{"formula": "Cu", "sg": "Fm3̄m", "case": "cleavage along a (111) plane doped with Al at Cu sites, 6.03 Al per nm² or 1 per 3 primitive cells of the plane, neutral cell, cut between atomic planes 2.06 Å apart", "xc": "PBEsol on rescaled r2SCAN geometries", "remark": "not checked against measurements", "Griffith work of fracture after relaxation (both fracture surfaces together) [J/m^2]": 3.03}
{"formula": "unmodified cobalt (0001)", "case": "ordered monolayer of the sulfonic acid C10H5F17O3S (R-SO3H → RSO3* + ½ H2, R = 1H,1H,2H,2H-perfluorodecyl), 3.17 molecules per nm², 1 per cell", "xc": "rev-vdW-DF2", "remark": "this kind of calculation missed its lab check; such changes were mostly too negative", "work function shift relative to the uncoated surface [eV]": -0.55}
{"formula": "adsorbed 4-atom Ag cluster on hydroxylated monoclinic-phase HfO₂(1̄11) carrying 2.3 terminal and 2.3 bridging OH per nm²", "case": "lowest form found, unreacted with the surface", "xc": "r2SCAN+rVV10", "remark": "this method missed its lab check", "per-atom dissociation energy of the supported cluster into isolated adatoms [eV]": 1.07, "E_(N−1) + E1 − EN (adsorbed clusters and isolated adatom) [eV]": 1.63, "excess energy per atom relative to the bulk metal [eV]": 1.23, "binding energy per atom relative to free atoms (positive = bound) [eV]": 1.94, "dissociation energy into adsorbed 2-atom and 2-atom clusters [eV]": 0.61}
{"formula": "a-In-Zn-O (cation ratio In:Zn = 1:3)", "case": "O atom (neighbours Zn at 1.86 Å (which has 3 O), Zn at 1.95 Å (4 O), Zn at 2.02 Å (4 O), Zn at 2.12 Å (5 O); 2.69 Å from the defect) at an O vacancy (charge +2; the missing O was bonded to 1 In and 3 Zn; nearest metals Zn at 2.2 Å, Zn at 2.4 Å, Zn at 2.4 Å, In at 2.6 Å and Zn at 3.1 Å), 1 eV broadening, energy scale calibrated to ZnO's measured peak", "xc": "LAK with a full core hole on r2SCAN geometries", "remark": "such values missed their lab check; a learned potential made the glass", "photon energy of the 5th of 5 absorption maxima at the oxygen K edge [eV]": 546.2}
{"formula": "bare Ge(100), with buckled dimers (p(2×2))", "case": "band of the umbrella of CH3 bonded to N (2 modes per cell) at the reacting site after the step SiMe3(NMe2) → SiMe3* + NMe2*, 1.3 nm² cell", "xc": "PBEsol", "remark": "not checked against measurements; the product may have lower forms", "infrared intensity per cell for polarization perpendicular to the surface [km/mol]": 2.5}
{"formula": "amorphous In-Ga-Zn-O (In:Ga:Zn = 10:1:1)", "case": "O atom (bonded to 4 In at 2.11 to 2.24 Å), defect-free, quenched sample 7", "xc": "LAK on r2SCAN geometries", "remark": "such values missed their lab check; a learned potential made the glass", "¹⁷O quadrupolar coupling constant C_Q [MHz]": -2.20}
{"formula": "polar Pca2₁ phase of HfO₂ with 6.25 cat.% Nd and compensating vacancies on 1.56% of O sites", "case": "clamped to the polar phase's (001) plane at 0% biaxial strain, in its own lowest orientation, one quasi-random Hf30Nd2O63 cell", "xc": "PBEsol", "remark": "not checked against measurements", "shortest pseudocubic lattice parameter [angstrom]": 5.041, "intermediate pseudocubic lattice parameter [angstrom]": 5.081, "largest pseudocubic lattice parameter [angstrom]": 5.254}
{"formula": "gas-phase dissociative electron attachment e⁻ + Mo(CO)5(SMe2) → Mo(CO)5⁻ + Me2S", "xc": "r2SCAN-D4//ωB97X-D3(BJ)", "remark": "not checked against measurements", "minimum energy thermochemically required for the reaction at 0 K [eV]": -0.76}